Calculations on C26H20B2Br2N4O4 (space group P-1) with r2SCAN+rVV10 yield a nearest-neighbour bond length d(H–O) of 0.98 angstrom, a nearest-neighbour bond length d(C–H) of 1.08 angstrom, a nearest-neighbour bond length d(C–N) of 1.33 angstrom, a nearest-neighbour bond length d(B–O) of 1.36 angstrom, a NN C–C separation of 1.36 angstrom and a nearest-neighbour bond length d(C–Br) of 1.91 angstrom.
Calculations on hexagonal LaTaGe$_3$ (space group No. 194) with r2SCAN yield a NN Ge–Ge separation of 2.55 angstrom, a nearest-neighbour bond length d(Ta–Ge) of 2.65 angstrom and a nearest-neighbour bond length d(La–Ge) of 3.21 angstrom.
Calculations on NiAgAu4 (space group P4/mmm) with r2SCAN yield a nearest-neighbour bond length d(Ni–Au) of 2.65 angstrom, a NN Ag–Ag separation of 2.88 angstrom and a NN Au–Au separation of 2.88 angstrom.
With r2SCAN, we obtain for trigonal NaRhSe$_2$ (space group No. 164) a nearest-neighbour bond length d(Rh–Se) of 2.52 angstrom and a nearest-neighbour bond length d(Na–Se) of 2.99 angstrom.
With r2SCAN+rVV10, we obtain for hexagonal Y$_6$RuTe$_2$ (space group No. 189) a nearest-neighbour bond length d(Y–Ru) of 2.83 angstrom and a nearest-neighbour bond length d(Y–Te) of 3.23 angstrom.
With r2SCAN, we obtain for monoclinic Ca$_2$Mg$_3$Au$_4$ (space group No. 14) a nearest-neighbour bond length d(Mg–Au) of 2.72 angstrom and a nearest-neighbour bond length d(Ca–Au) of 3.01 angstrom.
With r2SCAN+rVV10, we obtain for Lu2Se3 (space group Fddd) a nearest-neighbour bond length d(Lu–Se) of 2.78 angstrom.
Calculations on monoclinic NaCuAsO$_4$ (space group No. 14) with r2SCAN+U yield a nearest-neighbour bond length d(As–O) of 1.67 angstrom, a nearest-neighbour bond length d(Cu–O) of 1.91 angstrom and a nearest-neighbour bond length d(Na–O) of 2.31 angstrom.
Calculations on triclinic CdGaAlTeS$_3$ (space group No. 1) with r2SCAN+rVV10 yield a nearest-neighbour bond length d(Al–S) of 2.26 angstrom, a nearest-neighbour bond length d(Ga–S) of 2.29 angstrom, a nearest-neighbour bond length d(Cd–S) of 2.55 angstrom and a nearest-neighbour bond length d(Ga–Te) of 2.59 angstrom.
Calculations on tetragonal CeRuSi$_3$ (space group No. 107) with r2SCAN yield a nearest-neighbour bond length d(Ru–Si) of 2.34 angstrom and a nearest-neighbour bond length d(Ce–Si) of 3.06 angstrom.
Calculations on K3SmAc2S6 (space group C2/m) with r2SCAN+rVV10 yield a nearest-neighbour bond length d(Sm–S) of 2.83 angstrom, a nearest-neighbour bond length d(Ac–S) of 2.97 angstrom and a nearest-neighbour bond length d(K–S) of 3.18 angstrom.
Calculations on trigonal RbTbCdBr$_6$ (space group No. 163) with r2SCAN+rVV10 yield a nearest-neighbour bond length d(Cd–Br) of 2.78 angstrom, a nearest-neighbour bond length d(Tb–Br) of 2.81 angstrom and a nearest-neighbour bond length d(Rb–Br) of 3.37 angstrom.
Calculations on rhombohedral Mg$_3$Rh$_3$Sn (space group No. 166) with r2SCAN yield a nearest-neighbour bond length d(Mg–Rh) of 2.68 angstrom and a nearest-neighbour bond length d(Rh–Sn) of 2.68 angstrom.
Calculations on orthorhombic CaGa$_5$ (space group No. 71) with r2SCAN yield a NN Ga–Ga separation of 2.65 angstrom and a nearest-neighbour bond length d(Ca–Ga) of 3.08 angstrom.
With r2SCAN+U+rVV10, we obtain for triclinic NaFe$_2$(SO$_3$)$_2$(OH)·H$_2$O (space group No. 2) a nearest-neighbour bond length d(H–O) of 0.98 angstrom, a nearest-neighbour bond length d(S–O) of 1.52 angstrom, a nearest-neighbour bond length d(Fe–O) of 2.04 angstrom and a nearest-neighbour bond length d(Na–O) of 2.36 angstrom.
With r2SCAN+U, we obtain for orthorhombic RbNi$_4$(PO$_4$)$_3$ (space group No. 58) a nearest-neighbour bond length d(P–O) of 1.50 angstrom, a nearest-neighbour bond length d(Ni–O) of 1.96 angstrom and a nearest-neighbour bond length d(Rb–O) of 2.79 angstrom.
Calculations on cubic Cs$_2$HgCdCl$_6$ (space group No. 225) with r2SCAN+rVV10 yield a nearest-neighbour bond length d(Cd–Cl) of 2.60 angstrom, a nearest-neighbour bond length d(Hg–Cl) of 2.65 angstrom and a nearest-neighbour bond length d(Cs–Cl) of 3.71 angstrom.
Calculations on C28H26N4O10S2 (space group P-1) with r2SCAN+rVV10 yield a nearest-neighbour bond length d(H–O) of 0.97 angstrom, a nearest-neighbour bond length d(C–H) of 1.08 angstrom, a nearest-neighbour bond length d(C–O) of 1.23 angstrom, a nearest-neighbour bond length d(C–N) of 1.32 angstrom, a NN C–C separation of 1.37 angstrom and a nearest-neighbour bond length d(C–S) of 1.72 angstrom.
With r2SCAN+U, we obtain for tetragonal KTlCu$_2$F$_6$ (space group No. 97) a nearest-neighbour bond length d(Cu–F) of 1.89 angstrom, a nearest-neighbour bond length d(K–F) of 2.88 angstrom and a nearest-neighbour bond length d(Tl–F) of 2.88 angstrom.
Calculations on orthorhombic TlRuOsO$_6$ (space group No. 46) with r2SCAN yield a nearest-neighbour bond length d(Os–O) of 1.84 angstrom, a nearest-neighbour bond length d(Ru–O) of 1.88 angstrom and a nearest-neighbour bond length d(Tl–O) of 2.79 angstrom.
Calculations on triclinic Ni$_2$RhSe$_4$ (space group No. 2) with r2SCAN yield a nearest-neighbour bond length d(Ni–Se) of 2.33 angstrom and a nearest-neighbour bond length d(Rh–Se) of 2.50 angstrom.
With r2SCAN, we obtain for NaBaMoN3 (space group C2/c) a nearest-neighbour bond length d(Mo–N) of 1.82 angstrom, a nearest-neighbour bond length d(Na–N) of 2.38 angstrom and a nearest-neighbour bond length d(Ba–N) of 2.86 angstrom.
Calculations on C6H6AgN3O5 (space group P-1, #2) with r2SCAN+rVV10 yield a nearest-neighbour bond length d(N–H) of 1.01 angstrom, a nearest-neighbour bond length d(C–H) of 1.08 angstrom, a nearest-neighbour bond length d(O–N) of 1.25 angstrom, a nearest-neighbour bond length d(C–O) of 1.26 angstrom, a nearest-neighbour bond length d(C–N) of 1.32 angstrom and a NN C–C separation of 1.37 angstrom.
With r2SCAN, we obtain for monoclinic Sr$_2$Ni$_2$Ge$_2$N (space group No. 12) a nearest-neighbour bond length d(Ni–N) of 1.75 angstrom, a nearest-neighbour bond length d(Ni–Ge) of 2.35 angstrom and a nearest-neighbour bond length d(Sr–N) of 2.70 angstrom.
Calculations on monoclinic Rb$_3$AcPu$_2$O$_9$ (space group No. 5) with r2SCAN+U yield a nearest-neighbour bond length d(Pu–O) of 1.93 angstrom, a nearest-neighbour bond length d(Ac–O) of 2.37 angstrom and a nearest-neighbour bond length d(Rb–O) of 3.02 angstrom.
Calculations on orthorhombic K$_2$LiGaBi$_2$ (space group No. 72) with r2SCAN+rVV10 yield a nearest-neighbour bond length d(Ga–Bi) of 2.82 angstrom, a nearest-neighbour bond length d(Li–Bi) of 2.98 angstrom and a nearest-neighbour bond length d(K–Bi) of 3.51 angstrom.
With r2SCAN+rVV10, we obtain for Cu4GaTe5 (space group R3m) a nearest-neighbour bond length d(Cu–Te) of 2.50 angstrom and a nearest-neighbour bond length d(Ga–Te) of 2.56 angstrom.
Calculations on monoclinic K$_2$Zn$_2$Te$_2$S (space group No. 12) with r2SCAN+rVV10 yield a nearest-neighbour bond length d(Zn–S) of 2.27 angstrom, a nearest-neighbour bond length d(Zn–Te) of 2.68 angstrom and a nearest-neighbour bond length d(K–S) of 3.09 angstrom.
Calculations on Tl2AgGaF6 (space group Fm-3m, No. 225) with r2SCAN yield a nearest-neighbour bond length d(Ga–F) of 1.90 angstrom, a nearest-neighbour bond length d(Ag–F) of 2.40 angstrom and a nearest-neighbour bond length d(Tl–F) of 3.05 angstrom.
Calculations on tetragonal Y$_4$Co$_3$Al$_{16}$ (space group No. 123) with r2SCAN yield a nearest-neighbour bond length d(Co–Al) of 2.34 angstrom, a NN Al–Al separation of 2.55 angstrom and a nearest-neighbour bond length d(Y–Al) of 3.00 angstrom.
Calculations on triclinic C$_9$H$_{10}$N$_4$O$_2$S (space group No. 2) with r2SCAN+rVV10 yield a nearest-neighbour bond length d(H–N) of 1.01 angstrom, a nearest-neighbour bond length d(C–H) of 1.08 angstrom, a nearest-neighbour bond length d(C–N) of 1.15 angstrom, a nearest-neighbour bond length d(C–O) of 1.23 angstrom, a NN C–C separation of 1.42 angstrom and a nearest-neighbour bond length d(C–S) of 1.75 angstrom.
Calculations on BaSc2Te4 (space group Pnma) with r2SCAN+rVV10 yield a nearest-neighbour bond length d(Sc–Te) of 2.89 angstrom and a nearest-neighbour bond length d(Ba–Te) of 3.48 angstrom.